compound	case	method	remark	result
surface reaction CH3CHCH2(ads) + O(ads) → CH2CHCH2(ads) + OH(ads) on Cu(111)	-	rev-vdW-DF2	-	carbon-hydrogen distance in the activated complex (bond being broken) 1.36 Å; transition-state H–O distance for the bond being formed 1.23 Å; magnitude of the TS imaginary frequency with the slab atoms held fixed 1200 cm-1; q_Bader(ads) at the TS -0.83 e; ZPE(TS) − ZPE(reactant state) -0.14 eV
[010] symmetric tilt grain boundary with (301) boundary plane in C11b MoSi2	-	RPBE	not checked against measurements	work of separation of the interface 3.27 J/m²
a-In–Ga–Zn–O with cation ratio In:Ga:Zn = 3:2:1	O vacancy holding one H (charge 0; as H on metal; the missing O was bonded to 1 In, 1 Ga and 1 Zn; nearest metals Ga at 1.9 Å, In at 2.0 Å, Zn at 2.3 Å, In at 2.8 Å and Ga at 3.0 Å)	LAK on r²SCAN geometries	not checked against measurements; a learned potential made the glass; it may ionize in a larger cell; this form is never the stable one in HSE06	overall ESR hyperfine broadening from In, Ga and H nuclei (standard deviation σ) 493.6 mT; overall ESR hyperfine broadening from In, Ga and H nuclei (standard deviation σ, single dominant nucleus excluded) 80.1 mT; spin participation ratio (as a fraction of a cell of about 170 atoms) 0.037
reaction TeH(SiH3)(g) + e⁻ → TeH(g) + SiH3⁻(g)	-	PBE0-D3(BJ)//ωB97X-D3(BJ)	not checked against measurements	reaction threshold energy from thermochemistry at 0 K 1.31 eV